[DFT-r2SCAN] Zr₇Zn intermetallic (P4/mmm, #123): formation energy per atom = 0.0 eV atom⁻¹
[DFT-r2SCAN] YMg2Ge (P4/mmm): formation energy per atom = -0.4 eV atom⁻¹
[r²SCAN+rVV10] C₁₉H₁₁Cl₂MnN₃ (P-1, #2): formation energy per atom = -0.1 eV atom⁻¹
[r²SCAN+U] Mg3Cr3O8 (R-3m): formation energy per atom = -2.6 eV atom⁻¹
[r²SCAN+rVV10] C₁₃H₁₈N₂O₅ (P-1, #2): formation energy per atom = -0.4 eV atom⁻¹
[DFT-r2SCAN] SbP₄O₁₂ (C2/c, #15): formation energy per atom = -2.0 eV atom⁻¹
[DFT-r2SCAN] Ti₂CoRhSb₂ (titanium cobalt rhodium antimonide) (Pm, #6): formation energy per atom = -0.8 eV atom⁻¹
[DFT-r2SCAN] TlTm₂CuS₄ (thallium thulium copper sulfide) (Cmcm, #63): formation energy per atom = -1.7 eV atom⁻¹
[DFT-r2SCAN] Nb₃V₅ intermetallic (Cmmm, #65): formation energy per atom = 0.0 eV atom⁻¹
[r²SCAN+rVV10] Ba₂Pd₃Bi₅ intermetallic (Ibam, #72): formation energy per atom = -0.6 eV atom⁻¹
[DFT-r2SCAN] SrPd₄Au₂ intermetallic (I4/mmm, #139): formation energy per atom = -0.4 eV atom⁻¹
[r²SCAN+rVV10] K₄InCl₅ (potassium indium chloride) (C2/m, #12): formation energy per atom = -2.0 eV atom⁻¹
[DFT-r2SCAN] La₂CoRu₂ intermetallic (Immm, #71): formation energy per atom = -0.1 eV atom⁻¹
[DFT-r2SCAN] CrMnSi₂ (chromium manganese silicide) (P2₁, #4): formation energy per atom = -0.3 eV atom⁻¹
[DFT-r2SCAN] Ca₂Ni₄SnAs₃ (calcium nickel tin arsenide) (P-4m2, #115): formation energy per atom = -0.6 eV atom⁻¹
[DFT-r2SCAN] FePt₄Zn₃ intermetallic (Pmma, #51): formation energy per atom = -0.5 eV atom⁻¹
[DFT-r2SCAN] CaY₂Ag₆ intermetallic (P6/mmm, #191): formation energy per atom = -0.2 eV atom⁻¹
[DFT-r2SCAN] CaHf₂N₃ (calcium hafnium nitride) (Immm, #71): formation energy per atom = -1.7 eV atom⁻¹
[DFT-r2SCAN] Y₈Al₃Ge₉ (yttrium aluminum germanide) (C2/m, #12): formation energy per atom = -0.8 eV atom⁻¹
[DFT-r2SCAN] TiCoPtCu intermetallic (Pmmm, #47): formation energy per atom = -0.4 eV atom⁻¹
[r²SCAN+rVV10] CeHIBr (P-3m1): formation energy per atom = -1.6 eV atom⁻¹
[r²SCAN+rVV10] Ca₅MnSe₆ (calcium manganese selenide) (C2/m, #12): formation energy per atom = -2.1 eV atom⁻¹
[DFT-r2SCAN] MoCrAs₃ (molybdenum chromium arsenide) (C2/m, #12): formation energy per atom = -0.2 eV atom⁻¹
[DFT-r2SCAN] La₂MgVN (lanthanum magnesium vanadium nitride) (P4/mmm, #123): formation energy per atom = -0.7 eV atom⁻¹
[DFT-r2SCAN] La₂RhPd₃Al₄ intermetallic (P-4m2, #115): formation energy per atom = -0.9 eV atom⁻¹
[DFT-r2SCAN] Ca₂O₅S (C2/m, #12): formation energy per atom = -2.5 eV atom⁻¹
[DFT-r2SCAN] Sc8InAl2 (Immm): formation energy per atom = -0.3 eV atom⁻¹
[DFT-r2SCAN] Ba₃Au₄Sn₂ intermetallic (C2/m, #12): formation energy per atom = -0.8 eV atom⁻¹
[r²SCAN+rVV10] FrAu3Se2 (P-3m1): formation energy per atom = -0.5 eV atom⁻¹
[DFT-r2SCAN] Au₂GeSb (Pmmn, #59): formation energy per atom = 0.1 eV atom⁻¹
[r²SCAN+rVV10] RaDyAgTe₃ (radium dysprosium silver telluride) (Cmcm, #63): formation energy per atom = -1.5 eV atom⁻¹
[r²SCAN+U+rVV10] NH4WCl6 (C2/c): formation energy per atom = -0.8 eV atom⁻¹